DFT results

germanium (100)-(2×1) with a single hydrogen on each dimer atom, etch step (*Ge)2(*GeH)GeF + F(g) → (*Ge)(*GeH)GeF2 + *Ge• (F• breaking the Ge-Ge back bond), surface area of 1.28 nm² per cell
functional: r²SCAN+rVV10
remark: not checked against measurements; its electronic state is in doubt
E_rxn at the lowest-energy site found, separated reactants → product: -3.17 eV

gallium aluminum phosphide GaAl3P4 (space group P-43m), Ir-on-Ga substitution (Ir_Ga), alloy with an ordered atomic arrangement
functional: r²SCAN with HSE06 band edges
ZPL energy for electron capture by the +1 charge state: 1.28 eV
lattice relaxation energy for electron capture by the +1 charge state: 0.20 eV
average phonon energy for electron capture in charge state +1: 40 meV
lower bound to the Huang-Rhys S factor for electron capture at a centre in charge state +1: 5.1
classical nonradiative multiphonon (NMP) barrier for electron capture in charge state +1: 1.45 eV
luminescence band width at 300 K for capture of an electron by the defect with charge +1: 0.26 eV

molybdenum substituted for aluminum at the coincidence interface of RuAl(110) and oxygen-terminated alpha-quartz SiO2(0001), substitutional at the most loosely packed Al site, 1.26 nm² per solute, 10:6 supercell matching, rotation 0°, in-plane strain in SiO2 of 1.1% and -1%
functional: r²SCAN
remark: not checked against measurements; an idealized interface, with no sites tried inside the SiO2; the partner has distorted; may not be fully relaxed; the host has moments that may be an artifact; the interface was relaxed in a higher electronic state
segregation energy relative to a substitutional site in bulk RuAl (negative = favorable segregation): 0.69 eV

N2H4* → 2 NH2* on N(CH3)2-precovered Mo(110) (2.7 N(CH3)2/nm²), in-plane cell area 1.12 nm²
functional: r²SCAN+rVV10//rev-vdW-DF2
remark: not checked against measurements
reaction energy E_rxn, non-interacting separate adsorbates: -3.13 eV

the gas-phase dissociation Y(OH)(OEt)2 → Y(OH)(OEt) + OEt
functional: ωB97M-V//ωB97X-D3(BJ)
remark: not checked against measurements; a structure keeps a stray imaginary mode
0 K bond dissociation energy: 4.74 eV

SiO2 on relaxed Si0.75Ge0.25(001), O atom (bonded to 2 Si at 1.60 to 1.63 Å with an angle of 133°; 3.3 Å from the defect's centre; 1.3 Å into the amorphous SiO2 from the interface) at a Ge dangling bond (backed by three Si) (charge 0; spin moment 1 μB; 0.6 Å into the Si0.75Ge0.25 from the interface) in a stack
functional: r²SCAN ΔSCF on HSE06 geometries
remark: atoms' shifts narrowly missed their lab check; one small model of the interface; the alloy is an ordered stand-in; the mean of any spin-split line
ΔEB(O 1s) referenced to the average line position inside the a-SiO2 layer without the defect: -0.95 eV

HfC (hafnium carbide) (space group Fm-3m), tensile loading in the [111] direction, uniaxial stress state
functional: r²SCAN
stiffness of the softest long-wavelength acoustic mode at a tensile strain of 12.5%: 87.4 GPa
stiffness of the softest long-wavelength acoustic mode at a tensile strain of 15%: 62.1 GPa

Ir (iridium) (space group Fm-3m), randomly placed Mo atoms on Ir sites, concentration of 5.8 per 100 host sites
functional: LDA on PBEsol geometries
Fermi-level DOS per atom: 0.86 states/(eV atom)